Calculated properties

r²SCAN+rVV10 run on Re3Tl2Cl18 in P1, (-111) slab (remark: may be polar) finished: surface energy γ = 0.15 J m-2
DFT (r2SCAN) run on AgBI4 in I-4, (100) slab finished: surface energy γ = 0.09 J m-2
DFT (r2SCAN) run on Al3SiBC4 in R3m, (10-14) slab (remark: may be polar) finished: surface energy γ = 2.17 J m-2
DFT (r2SCAN) run on Cu2TbAg6K5F32 in C2, (110) slab (remark: may be polar) finished: surface energy γ = 0.32 J m-2
DFT (r2SCAN) run on FeMn in R-3m, (01-12) slab finished: surface energy γ = 1.89 J m-2
DFT (r2SCAN) run on MnMoC in P21/c, (011) slab finished: surface energy γ = 2.65 J m-2
DFT (r2SCAN) run on TiMnH in Pmma, (001) surface finished: surface energy γ = 1.42 J m-2
r²SCAN+rVV10 run on OsSe2 in Pa-3, (100) surface finished: surface energy γ = 1.52 J m-2